{"formula": "Mg2Ga", "sg": "P63/mmc", "case": "In substituting for Mg, 1 in 36", "xc": "r²SCAN+D3(BJ)-ATM", "DOS near EF (about ±0.4 eV) [states/eV per atom]": 0.345}
{"formula": "Ta2MoRh9", "sg": "P4/mmm", "xc": "GGA-PBEsol", "DOS near EF (about ±0.4 eV) [states/eV per atom]": 0.626}
{"formula": "TiMo2RuN4", "sg": "P-3m1", "case": "substitutional S on the N site (next to 3 Mo and 3 Ru), sublattice concentration 1/16", "xc": "r²SCAN", "DOS near EF (about ±0.4 eV) [states/eV per atom]": 0.589}
{"formula": "WZnAl2", "sg": "I-4m2", "case": "substitutional Mo on the W site, sublattice concentration 1/9", "xc": "vdW-DF3-opt1", "DOS near EF (about ±0.4 eV) [states/eV per atom]": 0.177}
{"formula": "half-Heusler MgCuSb", "case": "neutral native Cu interstitial, 24 atoms/cell", "xc": "DFT-LDA", "DOS near EF (about ±0.4 eV) [states/eV per atom]": 0.183}
{"formula": "Co2AlSi2", "sg": "P-3m1", "case": "substitutional In on the Co site, sublattice concentration 1/12", "xc": "GGA-PBEsol", "DOS near EF (about ±0.4 eV) [states/eV per atom]": 0.260}
{"formula": "Ti9In2GaN3", "sg": "P-3m1", "xc": "vdW-DF-cx", "DOS near EF (about ±0.4 eV) [states/eV per atom]": 1.073}
{"formula": "Ni2In3", "sg": "P-3m1", "xc": "optB88-vdW", "DOS near EF (about ±0.4 eV) [states/eV per atom]": 0.351}
{"formula": "2H-NbSe2", "sg": "P6_3/mmc", "case": "substitutional Te on the Nb site, sublattice concentration 1/8", "xc": "DFT-LDA", "DOS near EF (about ±0.4 eV) [states/eV per atom]": 0.628}
{"formula": "YZrSb", "sg": "I4/mmm", "case": "Bi substituting for Sb, 1 in 10", "xc": "HSE03", "DOS near EF (about ±0.4 eV) [states/eV per atom]": 0.853}
{"formula": "Ti4CoPt3Si4", "sg": "Pm", "case": "Ag substituting for Pt (site 2 of 3), 1 in 6", "xc": "r²SCAN", "DOS near EF (about ±0.4 eV) [states/eV per atom]": 0.498}
{"formula": "Nb3V2CN4", "sg": "P3m1", "xc": "N12", "DOS near EF (about ±0.4 eV) [states/eV per atom]": 0.420}
{"formula": "MgRh2Si", "sg": "P4/mmm", "case": "Hg substituting for Mg, 1 in 8", "xc": "HSE03", "DOS near EF (about ±0.4 eV) [states/eV per atom]": 0.244}
{"formula": "Sc2Hf2N3", "sg": "P-1", "xc": "HISS", "DOS near EF (about ±0.4 eV) [states/eV per atom]": 0.245}
{"formula": "Ru2Co3Cu5", "sg": "P-6m2", "xc": "HSEsol", "DOS near EF (about ±0.4 eV) [states/eV per atom]": 0.381, "spin polarization near the Fermi level [%]": -20.00, "largest on-site spin moment [μB]": 2.302}
{"formula": "TaWSe2Te2", "sg": "P3m1", "xc": "rVV10", "DOS near EF (about ±0.4 eV) [states/eV per atom]": 0.445}
{"formula": "ZrAuCu", "sg": "P-6m2", "case": "substitutional Cd on the Cu site, sublattice concentration 1/12", "xc": "HSE12s", "DOS near EF (about ±0.4 eV) [states/eV per atom]": 0.520}
{"formula": "CaMg4Rh", "sg": "Pmma", "case": "neutral vacancy on the Ca sublattice, 48 atoms/cell", "xc": "HSEsol", "DOS near EF (about ±0.4 eV) [states/eV per atom]": 0.442}
{"formula": "Sr3Au2Sn4", "sg": "C2/m", "xc": "GGA-PBEsol", "DOS near EF (about ±0.4 eV) [states/eV per atom]": 0.403, "Hill-averaged shear modulus GH [GPa]": 25.59, "Hill Young's modulus EH [GPa]": 65.63, "polycrystalline Poisson's ratio ν (Hill average)": 0.282, "polycrystalline longitudinal sound velocity [km/s]": 3.351, "S-wave velocity of the polycrystalline material [km/s]": 1.846}
{"formula": "Hf4NbC2N3", "sg": "I4mm", "case": "neutral vacancy on the Nb sublattice, 50 atoms/cell", "xc": "r²SCAN+SOC", "DOS near EF (about ±0.4 eV) [states/eV per atom]": 0.236}
{"formula": "Rb2NbCl6", "sg": "Fm-3m", "case": "substitutional Sb on the Nb site, sublattice concentration 1/4", "xc": "GGA-PBEsol", "remark": "doubtful: the average over energy may be far from the value at the Fermi level itself, and can even change the other way", "DOS near EF (about ±0.4 eV) [states/eV per atom]": 0.614}
{"formula": "CaZnSn", "sg": "P6_3mc", "case": "substitutional Sb on the Sn site, sublattice concentration 1/8", "xc": "r²SCAN+SOC", "DOS near EF (about ±0.4 eV) [states/eV per atom]": 0.237}
{"formula": "RhAgP2O8", "sg": "P-1", "case": "neutral native P interstitial, 36 atoms/cell", "xc": "r²SCAN", "remark": "doubtful", "DOS near EF (about ±0.4 eV) [states/eV per atom]": 0.286, "spin polarization near the Fermi level [%]": -24.47, "total spin magnetic moment of the cell [μB]": 0.964, "largest on-site spin moment [μB]": 0.385}
{"formula": "CaNiGa4", "sg": "Pmma", "case": "substitutional Au on the Ni site, sublattice concentration 1/4", "xc": "r²SCAN+SOC", "DOS near EF (about ±0.4 eV) [states/eV per atom]": 0.318}